At the DFT-r2SCAN level, MgCdGe (F-43m, cubic) (+2.25% uniaxial strain along [111]) shows a calculated Eg of 0.00 eV.
According to rVV10, C6H4N2Se (P2_1/c, monoclinic) (at 1.5 GPa) (remark: doubtful: two programs disagree under rVV10) has an average electron effective mass of 2.76 m₀.
According to DFT-PBEsol, Cu2HgPbSe2Te2 (C2, monoclinic) (-3% uniaxial strain along [001]) has a DOS within ~0.2 eV of EF of 0.275 states/eV per atom, a strain energy per atom of 2.112 meV/atom and a uniaxial stress (+ tensile, − compressive) of -0.775 GPa.
At the r2SCAN+rVV10 level, CdTeMoO6 (P21212) shows a mass per unit volume of 5.764 g/cc, an average distance from each atom to its closest neighbor of 1.862 angstrom, an a-axis lattice constant of 5.261 angstrom, a b of 5.262 angstrom, a c of 8.991 angstrom and an average nearest-neighbor distance at the 6-coordinate Cd site of 2.371 angstrom. Experiment gives CdTeMoO6 (orthorhombic) a density of 5.5 g/cm³ (directly measured density).
According to r2SCAN+rVV10, ScBN2 (Pmma, orthorhombic) (on the lattice of AlBN2) has a DOS within ~0.2 eV of EF of 0.148 states/eV per atom.
According to DFT-r2SCAN, Cu4ScInAl2S4Se4 (C2, monoclinic) (-1% biaxial strain in the (100) plane) has a V/N of 21.0 Å³ per atom.
At the DFT-r2SCAN level, Si3As4 (P-43m) shows an a-axis lattice constant of 5.327 angstrom, a mass per unit volume of 4.217 g/cc, an average distance from each atom to its closest neighbor of 2.398 angstrom, a shortest As nearest-neighbour distance of 2.398 angstrom and a distance from arsenic to the furthest atom in its first coordination sphere of 2.398 angstrom.
At the SCAN level, CTe2 (P4_12_12, tetragonal) (at 2 GPa) (remark: doubtful: it includes the strain energy of another functional's geometry) shows a ΔH relative to P42/mnm of -280.8 meV/atom.
According to DFT-PBEsol, Be2Hg6S5Se3 (P3m1, trigonal) has a calculated Eg of 0.00 eV.
At the DFT-HSE06 level, Ta3HfO8 (P2/c, monoclinic) shows a calculated Eg of 0.00 eV.
According to r2SCAN+D3(BJ)-ATM, Ca2Ti2SnO8 (C2/m, monoclinic) has a V/N of 12.8 Å³ per atom.
At the DFT-r2SCAN level, ordered Mn8Sn0.5Ge0.5 (C2/m, monoclinic) (+2.4% uniaxial strain along [010]) shows a V/N of 11.3 Å³ per atom.